HSE06 on r2SCAN+rVV10 geometries predicts that a parallel bilayer of GaSe-type AlTe in AbbA BccB stacking (sites lettered from the bottom, anions in capitals) (remark: not checked against measurements) has a mean on-site electrostatic potential of the top layer with respect to that of the bottom layer of -20.5 mV. r2SCAN+rVV10 predicts that polar orthorhombic Hf0.5Zr0.5O2 (space group Pca2_1) with 3.12% of the cations replaced by Zn and 3.12% by W (stress-free, one quasi-random Hf15Zr15ZnWO64 cell) has a mean static dielectric constant at fixed strain of 23.9, an ε_11^S (static, a = long axis) of 20.8, a clamped static relative permittivity along b of 25.7 and a static k value along the polar c axis at fixed strain of 25.2. LDA predicts that monoclinic ZrO2, space group P21/c, with La on 3.12% and V on 3.12% of cation sites (stress-free, one quasi-random Zr30LaVO64 cell) has a mean static dielectric constant at fixed strain of 21.4, a minimum principal value of the static relative permittivity tensor at fixed strain of 17.1, an intermediate principal component of the static permittivity tensor (clamped) of 22.7 and a maximum principal static dielectric constant, strain-clamped of 24.5. HSE06 predicts that Ta-site vanadium in orthorhombic tritantalum pentanitride (on the 8f site with 6 N neighbours at a mean 2.09 Å, with the pure elements as reservoirs) (remark: a hybrid suits this metal reservoir poorly; not checked against measurements) has a ΔH_f (E_F = E_VBM + E_g/2) of 1.71 eV, an equilibrium charge state for a mid-gap Fermi level of 0.00 e, a formation energy E_f of the defect with charge +4 for a Fermi level at the top of the valence band of -1.25 eV, a formation energy E_f of the defect with charge 0 for a Fermi level at the top of the valence band of 1.71 eV, a formation energy E_f of the defect with charge -1 for a Fermi level at the top of the valence band of 3.12 eV and a formation energy E_f of the defect with charge -2 for a Fermi level at the top of the valence band of 4.83 eV. PBEsol predicts that an O(i)-v(Al) pair in Al8Mo3 (No. 12) (vacancy on the 4i Al site whose nearest neighbor is Al at 2.68 Å, cell with β = 101°) (remark: not checked against measurements) has a relative formation energy of O (most stable site = 0) under extreme Al-rich conditions, at which a native defect forms at no energy cost of 2.89 eV, a relative formation energy of O (most stable site = 0) under extreme Mo-rich conditions, at which a native defect forms at no energy cost of 0.64 eV and a formation energy relative to the most stable O site, at the midpoint of the chemical potential range of 1.22 eV. r2SCAN+rVV10 predicts that the band of the Hf-O stretch of OH bonded to two Hf (the higher in wavenumber of 2 such; 2 modes per cell) at the reacting site after the step O-HfCl3* + H2O → O-HfCl2(OH)* + HCl (earlier: HfCl4 binds at O-H and loses Cl as HCl) on a-HfO2 terminated by OH at an areal density of 6.7 nm⁻² (1.2 nm² cell) (remark: one small patch, and a learned potential made the glass; the product may have lower forms; less sure, as it couples to atoms that were held) has a proportion of the band due to the named motion of 73 %. HSE06 at r2SCAN's lattice predicts that W on Hf's site next to interstitial H in HfZrO4 (Pc) (polar orthorhombic phase, Hf and Zr in alternate (001) planes, charge +1, C1 symmetry) has a hydrogen–oxygen bond distance in the defect center of 0.970 angstrom and a H···A distance (A = nearest acceptor faced by the defect H, here O) of 2.023 angstrom. optB86b-vdW on r2SCAN geometries predicts that Zr on Mo's site in Mo3Si (Pm-3n) (remark: not checked against measurements) has a defect formation energy of dissolved Zr, chemical potentials fixed by bulk Zr and bulk Mo of -0.15 eV.